short-circuited Ag(111)/Pca2_1-Hf₀.₅Zr₀.₅O₂(001)/Ag(111) heterostructure, 8 cation planes thick, ordered alloy, fcc Ag strained to fit the film, abrupt single-domain model, polarization counted from cubic fluorite, polarized from bottom to top, with one O moved from the film's outermost layer into the electrode at the top interface, one per 79 Å², neutral cell by PBEsol with a finer k-mesh on r2SCAN+rVV10 geometries (remark: the same calculation in r2SCAN+rVV10 missed its lab check; includes a change in the film far from the defect) → net energy of relocating that O atom into the electrode 4.21 eV
Mg- and Nb-codoped o-ZrO₂ (Pca2₁), Mg at 6.25% and Nb at 12.5% of the cation sublattice, zero pressure, single Zr₂₆Nb₄Mg₂O₆₄ SQS realization, uniform (no nucleation or domain walls) switching through the tetragonal phase by r2SCAN (remark: not checked against measurements) → ferroelectric switching barrier 27.9 meV per formula unit, energy of the switched state relative to the initial state, with the dopant sites unchanged -8.0 meV per formula unit, c-axis spontaneous polarization, half the polarization change on switching 49.0 μC/cm2
gas-phase reaction MoOCl₃ + H₂O₂ → MoO(OOH)Cl₂ + HCl by collision-limit rate theory on ωB97M-V//ωB97X-D3(BJ) (remark: this method missed its lab check on rates; no saddle was found, and the real rate may be far lower; a second search found a slower path, over a saddle) → upper-bound log₁₀[k_∞(100 °C)/(cm³ molec⁻¹ s⁻¹)] -9.4, upper-bound log₁₀[k_∞(200 °C)/(cm³ molec⁻¹ s⁻¹)] -9.5, upper-bound log₁₀[k_∞(300 °C)/(cm³ molec⁻¹ s⁻¹)] -9.5, upper-bound log₁₀[k_∞(400 °C)/(cm³ molec⁻¹ s⁻¹)] -9.6
SiH₄ adsorbed on silicon-terminated NbSi₂(10-12) after deposition of 13.7 at./nm² of silicon, cell cross-section 1.53 nm^2 by RPBE//rev-vdW-DF2 (remark: the same calculation in rev-vdW-DF2 missed its lab check on clean surfaces; an adsorbed state may be short-lived; the layer has a lower arrangement that the search missed; it binds differently on the clean surface) → change in adsorption energy relative to the clean surface (positive = weaker binding) 0.36 eV
HfZrO₄ (HZO) in Cmmm, selenium substituting for oxygen (Se_O), 4j site coordinated to 2 Hf and 1 Zr atoms, average bond length 2.10 Å by DD-RSH-CAM → trap level E_t − E_v (4+/0) 2.93 eV, trap depth E_c − E_t (4+/0) 3.59 eV
bulk BAs (F-43m) in which C substitutes for 3.12% of the As (N_C = 1.1×10²¹ cm⁻³), periodic charge-neutral doping, pristine r2SCAN lattice constants, SOC not included by LAK on r2SCAN geometries (remark: not checked against measurements) → energy of the VBM above the Fermi level for the undoped host at the same hole concentration, assuming rigid bands 0.386 eV, N(E_F) of the undoped host with rigid bands at the same hole concentration 4.8e+21 per eV per cm³
bare (001)-oriented monoclinic ZrO₂ surface, ordered monolayer of the thiol C10H5F17S (R-SH → RS* + H*, R = 1H,1H,2H,2H-perfluorodecyl, H* on a surface anion) by rev-vdW-DF2 (remark: this kind of calculation missed its lab check; at one density or more, includes a rearrangement of the surface) → optimal packing density among 1.86, 2.48 and 3.73 (lowest energy per molecule) 1.86 molecules/nm²
Ir(CH₂CHCH₂)(CO)₃* dissociation to Ir(CH₂CCH₂)(CO)₃* + H* on CH₂CHCH₂/Ir(111) with 3.1 CH₂CHCH₂ species/nm², cell cross-section 1.61 nm^2 by rev-vdW-DF2 (remark: this method missed its lab check on clean surfaces' barriers; a bond is so stretched that an adsorbate may be little more than its pieces; a ligand is bound by another atom than usual; the barrier may be far too high, as the path may not begin at the reactant's lowest pose) → activation energy from the adsorbed reactant 0.47 eV
HCHO* → CH₂* + O* on Ru(0001) with 1.3 2,4-dimethylpentadienyl ligands per nm² preadsorbed, 1.59 nm² cell, dmpd: 2,4-dimethylpentadienyl by harmonic transition-state theory on optB88-vdW//rev-vdW-DF2 (remark: the same calculation in rev-vdW-DF2 missed its lab check on clean surfaces' barriers) → log10 of the rate constant of the forward reaction in s⁻¹ at 200 °C 2.3, log10 of the rate constant of the forward reaction in s⁻¹ at 300 °C 4.2, log10 of the rate constant of the forward reaction in s⁻¹ at 400 °C 5.6, log10 of the reverse rate coefficient in s⁻¹ per surface site at 300 °C, for unit coverages of the reacting species -4.5
β-silicon nitride in P6₃/m, iridium interstitial (Irᵢ), in the q = +3 charge state by r2SCAN (remark: such values missed their lab check) → N 1s ΔBE (initial state, defective minus perfect crystal, 6-atom average at 2.3 Å from the defect center) 3.06 eV, N 1s ΔBE (initial state, defective minus perfect crystal, 3-atom average at 3.3 Å from the defect center) 1.37 eV
hydrogen-passivated Si(111) surface with one H per outermost Si atom, F atom (in C5H3F6O2; bonded to C; one of 6 alike) of reacted hexafluoroacetylacetone (enol) (turned into C5H3F6O2 (with H from the slab, on Si)), areal coverage of 0.87 per square nanometer by HSE06 ΔSCF on r2SCAN+rVV10 geometries (remark: not checked against measurements; other products may be lower) → core-level F 1s binding-energy shift relative to F bonded to C in gaseous Hhfac, a mean over 6 such atoms -1.74 eV
monoclinic hafnia, indium–hydrogen complex (In_Hf–Hᵢ), charge -1, spin 1/2, about C1 symmetry, nucleus: Hf with 7 O at 2.04 to 2.24 Å, 3.54 Å from the atom with the most spin by HSE06 (remark: hardly checked against measurements for such a metal; this charge is never the stable one; the orbital term is left out, and may be large; the isotropic part lacks core polarization) → ¹⁷⁷Hf principal hyperfine coupling constant (smallest in magnitude) 12.1 MHz, ¹⁷⁷Hf principal hyperfine coupling constant (middle by magnitude) 13.1 MHz, ¹⁷⁷Hf principal hyperfine coupling constant (largest in magnitude) 13.3 MHz
4-atom Co cluster supported on α-cristobalite SiO₂(101) with a single-silanol density of 4.9 nm⁻², putative global minimum, unreacted with the surface by HSE06+D3(BJ)//r2SCAN+rVV10 (remark: the same calculation in r2SCAN+rVV10 missed its lab check; may include a change of the surface itself; rests on an intact structure that is metastable against reacting with the surface; the flat form isn't level) → average adatom–adatom binding energy per atom of the cluster, isolated-adatom reference (positive = attractive) 0.89 eV, mean adsorption energy per atom relative to free atoms (positive = exothermic) 1.48 eV, energy to split into supported clusters of 2 and 2 atoms 1.12 eV
2H-tungsten diselenide, titanium substituting for tungsten (Ti_W), net spin moment: 1 μB for charge -1, 0 μB for charge -2 by HSE06 (remark: an unsure charge correction; such values missed their lab check) → ΔE_rel at q = -1, initial geometry q = -2 0.03 eV, Huang–Rhys factor in charge state -1, starting from the geometry of charge state -2 1.7, effective mode energy in charge state -1, one-dimensional -1/-2 configuration coordinate 16 meV, ΔE_rel at q = -2, initial geometry q = -1 0.05 eV, Huang–Rhys factor in charge state -2, starting from the geometry of charge state -1 2.7, effective mode energy in charge state -2, one-dimensional -1/-2 configuration coordinate 18 meV
Mo in Im-3m, Ti-P pair (Ti on Mo's site and P on Mo's site), 108-site supercell, 2.73 Å apart, on lattice sites 2.73 Å apart, sharing no host neighbours by r2SCAN → relaxation volume change ΔV_rel on pairing 0.3 Å³, maximum host-atom displacement 0.02 Å, Bader charge on Ti 1.20 e, nearest Ti–Mo separation 2.73 Å, displacement of Ti from the ideal lattice site 0.00 Å, Bader charge on P -1.08 e
Rh(hfac)(CO)2 adsorbed on Rh(111) precovered with 0.6 hfac per nm², 1.57 nm² cell, hfac: hexafluoroacetylacetonate by rev-vdW-DF2 → net charge of the adsorbed species by Bader analysis -0.82 e, ΔΦ_ads 0.24 eV, upper end of the adsorbate's harmonic vibrational spectrum 3062 cm^-1